{"compound": "Mg2SnO3", "space_group": "P2/m", "method": "DFT (r2SCAN)", "density [g/cm³]": 4.899, "mean distance to the nearest neighbour [Å]": 2.077, "lattice constant a [Å]": 6.037, "lattice constant b [Å]": 3.087, "lattice constant c [Å]": 7.842, "β of the conventional cell [°]": 92.82}
{"compound": "ZrPt7", "space_group": "I4/mmm", "method": "DFT (r2SCAN)", "density [g/cm³]": 19.07, "mean distance to the nearest neighbour [Å]": 2.791, "lattice constant a [Å]": 3.980, "lattice constant c [Å]": 16.02, "mean distance from the Zr site to its 12 nearest neighbours [Å]": 2.811}
{"compound": "Ba3CaTe2Se2", "space_group": "Ima2", "method": "hybrid DFT (HSE06)", "density [g/cm³]": 4.823, "mean distance to the nearest neighbour [Å]": 3.248, "lattice constant a [Å]": 9.451, "lattice constant b [Å]": 13.35, "lattice constant c [Å]": 9.443}
{"compound": "In3SbAs2", "space_group": "Imm2", "method": "DFT (r2SCAN)", "density [g/cm³]": 5.566, "mean distance to the nearest neighbour [Å]": 2.675, "lattice constant a [Å]": 4.426, "lattice constant b [Å]": 13.28, "lattice constant c [Å]": 6.254, "mean distance from the Sb site to its 4 nearest neighbours [Å]": 2.814}